DFT results

Crystal	Space group	Case	Method	Remark	Result
Mg₂HfO₄	#12	Oᵢ	r2SCAN with HSE06 band edges	further charges may be stable	transition level above valence band (0/-2) 2.39 eV; transition level below conduction band (0/-2) 3.09 eV
K₂Ag₄S₃	#12	V_S, Wyck. 4i, x/a = 0.03, y/b = 0, z/c = 0.78	DD-RSH-CAM	further charges may be stable	transition level above valence band (+2/0) 0.61 eV; transition level below conduction band (+2/0) 0.67 eV